Simulation summary

Q: What does HSE06 give for monoclinic NaGaW2O8 (P2/c, #13)?
A: The E_form is -2.10 eV per atom.

Task: estimate the r2SCAN+rVV10 result for rhombohedral BiGeTe3 (R3m, #160).
Answer: E_form -0.10 eV per atom

Task: estimate the r2SCAN+rVV10 result for monoclinic Rb2GeSe3 (C2/m, #12).
Answer: E_form -1.03 eV per atom

Task: estimate the r2SCAN result for ScZr2N3 (C2/m).
Answer: E_form -2.05 eV per atom

Q: What does r2SCAN give for Pd2Si (I4/mmm)?
A: The E_form is -0.62 eV per atom.
As measured, Pd2Si (P-62m) has a formation enthalpy of -240 kJ/mol (298 K).

Q: What does r2SCAN give for tetragonal Ni2AlSi3 (P-4m2, #115)?
A: The E_form is -0.48 eV per atom.

Q: What does HSE06 give for monoclinic SiTeS (P21/c, #14)?
A: The E_form is -0.41 eV per atom.

Task: estimate the r2SCAN+rVV10 result for monoclinic AsSe2 (P21, #4).
Answer: E_form -0.09 eV per atom